Computed values

According to r2SCAN, Ti2FeCoSi (R3m) has a volume of 12.6 Å³ per atom.
According to r2SCAN+rVV10, BeHfNiS<sub>4</sub> (Pnma) has a volume of 17.7 Å³ per atom.
According to r2SCAN+rVV10, Al<sub>2</sub>HfTe<sub>5</sub> (C2/m) has a volume of 32.6 Å³ per atom.
According to r2SCAN, CrGa<sub>4</sub>Ge (Cm) has a volume of 18.2 Å³ per atom.
According to r2SCAN, AgRuV<sub>2</sub> (P4/mmm) has a volume of 14.6 Å³ per atom.
According to r2SCAN+U, MnO<sub>6</sub>Y<sub>3</sub> (P4/mmm) has a volume of 13.0 Å³ per atom.
At the r2SCAN level, Al<sub>3</sub>O<sub>5</sub> (P-1) shows a volume of 10.0 Å³ per atom.
At the r2SCAN+U level, F<sub>6</sub>LaMn (P-1) shows a volume of 13.6 Å³ per atom.
At the r2SCAN+rVV10 level, Ag<sub>3</sub>AlP<sub>2</sub> (P6<sub>3</sub>/mmc) shows a volume of 18.0 Å³ per atom.
According to r2SCAN, BaO<sub>18</sub>Ru<sub>3</sub>SbSr<sub>5</sub>Ti (R3) has a volume of 12.8 Å³ per atom.
According to r2SCAN+rVV10, YAu3S3 (Pbcm) has a volume of 23.8 Å³ per atom.
At the r2SCAN level, Ge<sub>3</sub>Hf (I4/mmm) shows a volume of 18.1 Å³ per atom.
At the r2SCAN level, La<sub>2</sub>O<sub>4</sub>Si (P-1) shows a volume of 16.3 Å³ per atom.
According to r2SCAN, AuCa<sub>4</sub>Sb<sub>3</sub> (Pnma) has a volume of 29.8 Å³ per atom.
At the PBEsol level, AlMoTi<sub>4</sub> (P3m1) shows a volume of 15.8 Å³ per atom.
According to r2SCAN, Ag<sub>2</sub>Au<sub>2</sub>Mn (C2/m) has a volume of 17.0 Å³ per atom.